Computed values

bare TaC(100), recoil ejection of Ta from the surface, kick along the outward normal to the Ta atom, which has 5 Ta-C bonds to the surface and lies 0.18 Å below the highest atom, 0.79 nm² cell at 0 K by r²SCAN molecular dynamics (remark: not checked against measurements; from the kinematics of one elastic head-on hit from behind, so not a sputtering threshold) => min. He ion impact energy for threshold recoil 169 eV, min. Ne ion impact energy for threshold recoil 39.6 eV, min. Ar ion impact energy for threshold recoil 24.1 eV, min. Kr ion impact energy for threshold recoil 16.5 eV, min. Xe ion impact energy for threshold recoil 14.7 eV, threshold incident electron energy E$_{th}$ for knock-on ejection 700 keV
α-cristobalite SiO$_{2}$(101) at a coverage of 4.9 F/nm², recoil ejection of F from the surface, kick 50° from the outward normal at a random open azimuth to the F atom, which has 1 F-Si bond to the surface and is outermost, 1.63 nm² cell at 0 K by r²SCAN molecular dynamics (remark: not checked against measurements; a weaker kick sends it skimming sideways, and might free it in the end; from the kinematics of one elastic head-on hit from behind, so not a sputtering threshold) => min. He ion impact energy for threshold recoil 15.1 eV, min. Ne ion impact energy for threshold recoil 8.67 eV, min. Ar ion impact energy for threshold recoil 9.91 eV, min. Kr ion impact energy for threshold recoil 14.4 eV, min. Xe ion impact energy for threshold recoil 19.6 eV, threshold incident electron energy E$_{th}$ for knock-on ejection 70.2 keV